Calculated properties

With vdW-DF2, we obtain for Li3AuCl4 (space group #160) a formation enthalpy of -1.6 eV per atom.
Calculations on SrMgAl2Ge2 (space group #164) with DFT-PBEsol yield a formation enthalpy of -0.3 eV per atom.
Calculations on La2Ir2Ni (space group Immm) with rev-vdW-DF2 (remark: doubtful: it includes the strain energy of another functional's geometry) yield a formation enthalpy of -0.6 eV per atom.
With DFT-PBEsol, we obtain for Y2PdAuAl4 (space group #38) a formation enthalpy of -0.8 eV per atom.
Calculations on BaAl2Se4 (space group #40) with DFT-PBEsol yield a formation enthalpy of -1.2 eV per atom.
With mBEEF, we obtain for IrCu2Al3 (space group #164) a formation enthalpy of -0.6 eV per atom.
With optB88-vdW, we obtain for Ta2VCo2Ni (space group #12) (remark: doubtful: it includes the strain energy of another functional's geometry) a formation enthalpy of -0.3 eV per atom.
Calculations on SrZn2Ga3 (space group #191) with DFT-PBEsol yield a formation enthalpy of -0.3 eV per atom.